Simulation summary

Task: estimate the HSE06 hybrid DFT result for Ba2HfZrO6 [Fm-3m] (on the lattice of Ba2ZrTiO6).
Answer: calculated band gap 5.08 eV

Measurements on Se (P3121) find a band gap of 1.8 eV (298 K).
Task: estimate the PBE+D3(BJ) result for trigonal elemental selenium [P3121] (remark: doubtful: it relaxed to a cell whose proportions differ from the given one's by over 8%).
Answer: calculated band gap 0.44 eV

Q: What does DFT-LDA give for ordered W0.5Mo0.5SeTe [P-6m2] (+2.4% biaxial strain in the (0001) plane, other dimensions held)?
A: The calculated band gap is 0.45 eV.

Task: estimate the HSE06 hybrid DFT result for Mg2Zn3S5 [R3m].
Answer: calculated band gap 3.48 eV

Task: estimate the GFN1-xTB (tight binding) result for C1 Ge1 Si2 [P-4m2].
Answer: calculated band gap 0.00 eV

Task: estimate the DFT (PBEsol) result for Cu1 Mn1 Te2 [R-3m].
Answer: calculated band gap 0.00 eV

As measured, unstrained Sb2Te3 (tetradymite, R-3m) has a band gap of 0.3 eV (298 K).
Task: estimate the r2SCAN+D3(BJ) result for Sb2Te3 [R-3m] (+1% biaxial strain in the (0001) plane).
Answer: calculated band gap 0.24 eV

Q: What does HSE06@PBE give for ordered Li4Si0.5Ge0.5O4 [Amm2] (-0.8% uniaxial strain along [010])?
A: The calculated band gap is 6.53 eV.